r2SCAN+rVV10 run on isolated Ru adatom on Au(111) at an A step (square microfacet) (remark: the adatom is metastable, as it's lower once it enters or rearranges the surface) finished: adsorption energy difference between the foot of the step and the terrace (step minus terrace, negative if the step is favored) = -1.059 eV
PBEsol run on isolated Au adatom on Hf(0001) at an A step (square microfacet) finished: adsorption energy difference between the foot of the step and the terrace (step minus terrace, negative if the step is favored) = -0.413 eV
r2SCAN+rVV10 run on a single Ti adatom at a B step (with a triangular microfacet) of Co(0001) finished: adsorption energy difference between the foot of the step and the terrace (step minus terrace, negative if the step is favored) = -0.503 eV
PBEsol run on single Au adatom at a close-packed step of V(110) finished: adsorption energy difference between the foot of the step and the terrace (step minus terrace, negative if the step is favored) = -0.382 eV
r2SCAN+rVV10 run on isolated Au adatom on Ir(111) at an A step (square microfacet) finished: adsorption energy difference between the foot of the step and the terrace (step minus terrace, negative if the step is favored) = -0.873 eV
r2SCAN+rVV10 run on lone Ti adatom on stepped Os(0001) at the B step (triangular microfacet) finished: adsorption energy difference between the foot of the step and the terrace (step minus terrace, negative if the step is favored) = -0.582 eV
PBEsol run on single Hf adatom at a close-packed step of Nb(110) finished: adsorption energy difference between the foot of the step and the terrace (step minus terrace, negative if the step is favored) = -1.310 eV
RPBE run on a single Mn adatom at an A step (with a square microfacet) of Ag(111) (remark: the adatom is metastable, as it's lower once it enters or rearranges the surface) finished: adsorption energy difference between the foot of the step and the terrace (step minus terrace, negative if the step is favored) = -0.530 eV
r2SCAN+rVV10 run on a single In adatom at an A step (with a square microfacet) of Ru(0001) (remark: the slab's magnetism may be an artefact) finished: adsorption energy difference between the foot of the step and the terrace (step minus terrace, negative if the step is favored) = -0.972 eV
r2SCAN+rVV10 run on single Ag adatom at a close-packed step of Ni(100) finished: adsorption energy difference between the foot of the step and the terrace (step minus terrace, negative if the step is favored) = -0.290 eV
r2SCAN+rVV10 run on isolated Pd adatom on Re(0001) at an A step (square microfacet) finished: adsorption energy difference between the foot of the step and the terrace (step minus terrace, negative if the step is favored) = -1.013 eV
r2SCAN+rVV10 run on lone Co adatom on stepped Pd(111) at the B step (triangular microfacet) (remark: the adatom is metastable, as it's lower once it enters or rearranges the surface; the slab's magnetism may be an artefact) finished: adsorption energy difference between the foot of the step and the terrace (step minus terrace, negative if the step is favored) = -0.852 eV
PBEsol run on lone In adatom on stepped Cu(111) at the B step (triangular microfacet) finished: adsorption energy difference between the foot of the step and the terrace (step minus terrace, negative if the step is favored) = -0.595 eV
RPBE run on lone Cr adatom on stepped Al(111) at the B step (triangular microfacet) (remark: the adatom is metastable, as it's lower once it enters or rearranges the surface) finished: adsorption energy difference between the foot of the step and the terrace (step minus terrace, negative if the step is favored) = -0.834 eV
r2SCAN+rVV10 run on isolated Ta adatom on Rh(111) at an A step (square microfacet) (remark: the adatom is metastable, as it's lower once it enters or rearranges the surface; the slab's magnetism may be an artefact) finished: adsorption energy difference between the foot of the step and the terrace (step minus terrace, negative if the step is favored) = -1.271 eV
RPBE run on lone Co adatom on stepped Mg(0001) at the B step (triangular microfacet) (remark: the adatom is metastable, as it's lower once it enters or rearranges the surface) finished: adsorption energy difference between the foot of the step and the terrace (step minus terrace, negative if the step is favored) = -0.773 eV
RPBE run on a single Fe adatom at a close-packed step of Pt(100) finished: adsorption energy difference between the foot of the step and the terrace (step minus terrace, negative if the step is favored) = -0.143 eV
RPBE run on lone W adatom on stepped Zr(0001) at the B step (triangular microfacet) (remark: the adatom is metastable, as it's lower once it enters or rearranges the surface; the program warned about an electronic state; the slab's magnetism may be an artefact) finished: adsorption energy difference between the foot of the step and the terrace (step minus terrace, negative if the step is favored) = -1.359 eV